Simulation summary

r2SCAN meta-GGA gives orthorhombic CaLaCu3 intermetallic (Cmcm) a magnetic moment per atom of 0.00 μ_B/atom. r2SCAN meta-GGA gives WMoB (Fmmm) an average volume per atom of 12.2 Å3/atom. DD-r²SCANH with spin-orbit coupling gives monoclinic In2Cu2SeS3 (C2) a difference between the lowest direct and fundamental band gaps (E_dir − Eg) in DD-r2SCANH of 0.00 eV. r2SCAN meta-GGA predicts that rhombohedral BiScTe3 (bismuth scandium telluride) (R3m) has a modulus of elasticity in shear of 16 GPa and an elastic modulus of 39 GPa. Experimentally, MgSiN2 (Pna21) has a band gap of 5.6 eV (X-ray emission and absorption). evGW0 gives orthorhombic magnesium silicon nitride a computed energy band gap of 6.51 eV. r2SCAN meta-GGA gives Nb2Cu3Sb4 (P63/mmc) a magnetic moment per atom of 0.00 μ_B/atom. r2SCAN meta-GGA gives a (0 0 1)-oriented surface of triclinic Bi3InTa4O16 (bismuth indium tantalum oxide) (P1) a surface energy per unit area of 0.71 J/m². r2SCAN meta-GGA predicts that trigonal Ca2K2Si2O7 (P-31m) has a modulus of elasticity in shear of 53 GPa and an elastic modulus of 136 GPa.